First-principles data

compound, symmetry, case, functional, result
monoclinic Fe2PdPt6, No. 12, -, HSE06, average DOS within approximately ±0.2 eV of the Fermi level 0.460 states/eV per atom; spin polarization near the Fermi level -27.79 %; maximum local spin moment 3.739 μ_B
monoclinic VNi5, No. 12, on the lattice of TiNi5, r²SCAN, average DOS within approximately ±0.2 eV of the Fermi level 1.049 states/eV per atom
tetragonal Lu3PdNi2, No. 123, +1% biaxial strain in the (100) plane, r2SCAN+rVV10, "average DOS within approximately ±0.2 eV of the Fermi level 0.578 states/eV per atom; total energy per atom referenced to zero strain 1.869 meV atom⁻¹; average in-plane normal stress (+ tensile, − compressive) 1.840 GPa"
In4Co, Ibam, -, r²SCAN, average DOS within approximately ±0.2 eV of the Fermi level 0.423 states/eV per atom
tetragonal Hf2Ti2IrCu, No. 123, -1.2% biaxial strain in the (001) plane, r²SCAN, "average DOS within approximately ±0.2 eV of the Fermi level 0.439 states/eV per atom; total energy per atom referenced to zero strain 3.460 meV atom⁻¹; average in-plane normal stress (+ tensile, − compressive) -2.638 GPa"
rhombohedral Au2Pb5, No. 166, -, optB88-vdW, average DOS within approximately ±0.2 eV of the Fermi level 0.542 states/eV per atom
cubic TiCoCuAl, No. 216, -, r²SCAN, average DOS within approximately ±0.2 eV of the Fermi level 0.857 states/eV per atom; average electron speed at the Fermi level 2.584 10⁵ m/s; G_Hill 72.66 GPa; Hill-averaged Young's modulus 191.3 GPa; C11 228.8 GPa; C12 146.3 GPa
BaRuN3, Cmcm, on the lattice of CaRuN3, PBEsol, average DOS within approximately ±0.2 eV of the Fermi level 0.336 states/eV per atom